[r2SCAN+rVV10] Si(100) 2×1 with both atoms of every dimer bearing one F, etch step (*Si)SiF3 + HF(g) → *SiH + SiF4(g) (HF breaking the last Si-Si back bond; once the site has reacted with 2 F2), 1.18 nm² cell (remark: not checked against measurements): adsorption energy before reaction (negative if bound) = -0.31 eV, reaction energy (from the separated reactants to the separated products) = -1.50 eV, reaction energy (from the separated reactants to the adsorbed products, before desorption) = -1.90 eV, desorption energy of the gaseous product = 0.41 eV